r²SCAN run on Co₃Ge₅Nd₂ [Ibam] (remark: 4f levels left out) finished: theoretical band gap = 0.0 eV
r2SCAN+rVV10 run on AsGe₃La₈Te₄ [R3̄m] finished: bulk modulus = 60 GPa
r²SCAN run on AuS₃Se₄Y₈ [R3̄m] finished: interband ε2 (3 eV) = 3.7, interband ε2 (5 eV) = 5.4
r²SCAN run on ordered LaZn₂In₁.₅Al₀.₅ [P4̄m2] finished: states at the Fermi level = 0.31 per eV per atom
r2SCAN+rVV10 run on CuZnTe2 [R3m] finished: mean Bader charge (Cu) = 0.23 e, mean Bader charge (Zn) = 0.54 e, mean Bader charge (Te) = -0.39 e
r2SCAN+U+rVV10 run on Br₉Mo₂Rb₃ [P6₃/mmc] finished: bulk over shear modulus = 3.64, longitudinal sound speed = 2.27 km/s, transverse sound speed = 1.02 km/s, mean sound speed = 1.15 km/s, Debye temperature = 108 K, minimum lattice thermal conductivity = 0.24 W/(m K)
r²SCAN run on Mg₂Rh₂Sc [Cmmm] finished: interband ε2 (3 eV) = 8.7, interband ε2 (5 eV) = 9.3
r2SCAN+rVV10 run on RhSb₂Sr₂ [C2/m] finished: reflectance (450 nm) = 33 %, reflectance (550 nm) = 34 %, reflectance (633 nm) = 35 %, reflectance (650 nm) = 36 %
r²SCAN run on double perovskite Ba₂LuO₆Ru, 99Ru Mössbauer spectrum finished: isomer shift against Ru metal (Ru) = 0.06 mm/s, quadrupole coupling (Ru) = 0.00 mm/s, field gradient Vzz (Ru) = 0.006 ×10²¹ V/m², field gradient's asymmetry (Ru) = 0.00
r²SCAN run on Ba₂Ga₄Pt₅ [Fmmm] finished: colour CIELAB (L*) = 80, colour CIELAB (a*) = -1, colour CIELAB (b*) = 12, colour CIELAB (C*) = 12
r2SCAN+U run on Li₆NpO₆ [R3̄m] finished: volume = 11 Å³/atom
r²SCAN run on AsLaNiRhSb [P4/nmm] finished: resistivity times mean free path along worst axis = 63.9 ×10⁻¹⁶ Ω m², spin polarisation of current = 27 %
r²SCAN run on ruthenium monoboride [Immm] finished: mean interband ε2 from 800 to 2500 nm = 14
r2SCAN+rVV10 run on Cl₆CsMgRu [P312] finished: net moment = 0.0 μB/atom
r2SCAN+U run on monoclinic Mn₇O₁₂Pr finished: electrons per atom (filled shells, Pr 5d) = 1.2, band centre from the Fermi level (filled shells, Pr 5d) = -4.75 eV, electrons per atom (filled shells, Mn 3d) = 4.9, band centre from the Fermi level (filled shells, Mn 3d) = -4.70 eV, electrons per atom (filled shells, O 2p) = 5.1, band centre from the Fermi level (filled shells, O 2p) = -4.53 eV
r²SCAN run on ordered Zr₀.₅Ti₀.₅NiCuAl [P4̄m2] finished: electrons per atom (filled shells, Cu 3d) = 9.7, band centre from the Fermi level (filled shells, Cu 3d) = -3.64 eV, electrons per atom (filled shells, Al 3p) = 2.7, band centre from the Fermi level (filled shells, Al 3p) = -3.22 eV
r²SCAN run on CrFe₂Ni [Cmm2] finished: colour CIELAB (L*) = 83, colour CIELAB (a*) = 1, colour CIELAB (b*) = 1, colour CIELAB (C*) = 1
r²SCAN run on AgAuHf₄N₂ [Amm2] finished: colour CIELAB (L*) = 79, colour CIELAB (a*) = 0.00, colour CIELAB (b*) = 4, colour CIELAB (C*) = 4
r²SCAN run on Nb₈Ru [I4/mmm], 99Ru Mössbauer spectrum finished: isomer shift against Ru metal (Ru) = 0.03 mm/s, quadrupole coupling (Ru) = 0.54 mm/s, field gradient Vzz (Ru) = 6.96 ×10²¹ V/m², field gradient's asymmetry (Ru) = 0.00
r²SCAN run on ilmenite-type MgSnO3 [R-3], 119Sn Mössbauer spectrum finished: isomer shift against CaSnO3 or SnO2 (Sn) = 0.21 mm/s, quadrupole splitting (Sn) = -0.37 mm/s, field gradient Vzz (Sn) = 4.50 ×10²¹ V/m², field gradient's asymmetry (Sn) = 0.00
HSE06 run on SrRuO4 [I41/amd] finished: theoretical least direct gap = 2.64 eV
r²SCAN run on AmO₆OsRa₂ [Fm3̄m] finished: site moments (Am) = 5.13 μB, site moments (Os) = -1.29 μB, site moments (O) = -0.12 μB
r2SCAN+rVV10 shifted to the HSE06 gap run on C₁₉H₁₉FeN [P2₁] finished: onset of direct absorption at 1 per μm = 4.57 eV, theoretical onset above band gap = 0.10 eV, onset of direct absorption at 10 per μm = 4.62 eV, direct absorption at 589 nm = 0.00 per μm, efficiency of an ideal solar cell 0.5 μm thick by direct absorption = 0.0 %
r²SCAN run on CuFO₂ [Pmn2₁] finished: net moment = 0.0 μB/atom